DFT results

With RPBE, we obtain for C solute at the Σ5(310)[001] STGB in bcc Nb (areal solute density 1/0.86 nm⁻²) (remark: the same calculation in r2SCAN missed its lab check; the two sides sheared, so it depends on the coverage) an E_seg,min (from a bulk Nb interstitial site, negative if bound) of -1.01 eV.